Calculated properties

compound; case; method; remark; result
amorphous Si₃₆N₂₂C₂₈H₅₄ (SiCN:H, [H] = 39 at.%); one N2 molecule; transition-state theory on rev-vdW-DF2 on r²SCAN+rVV10 geometries; "not checked against measurements; the glass is a bond-switching model; uncertain by an order of magnitude or more; a real film may be far more permeable; in some cells the top is approximate, as no saddle converged, or a lower path may be missing"; "lg P at 25 °C (permeability P in mol/(m·s·Pa), dilute permeant, median over 5 cells) -25.5; lg P at 200 °C (permeability P in mol/(m·s·Pa), dilute permeant, median over 5 cells) -21.6; lg P at 400 °C (permeability P in mol/(m·s·Pa), dilute permeant, median over 5 cells) -19.5"
Al₂SiO₅ glass; one N2 molecule, in the ring of 3 Al, 3 Si and 6 O forming one cell's limiting constriction, whose centre lies 1.95 Å from the nearest atom of the undistorted network, shortest contact 2.25 Å for N···O; transition-state theory on r²SCAN+rVV10; "not checked against measurements; a learned potential made the glass; bonds of the glass change; the top is approximate, as no saddle converged; uncertain by an order of magnitude or more; a real film may be far more permeable"; "common logarithm of that cell's permeation coefficient in mol/(m s Pa) for a dilute gas at 25 °C -65.9; common logarithm of that cell's permeation coefficient in mol/(m s Pa) for a dilute gas at 200 °C -47.4; common logarithm of that cell's permeation coefficient in mol/(m s Pa) for a dilute gas at 400 °C -37.9; common logarithm of that cell's permeation coefficient in mol/(m s Pa) for a dilute gas at 900 °C -28.3"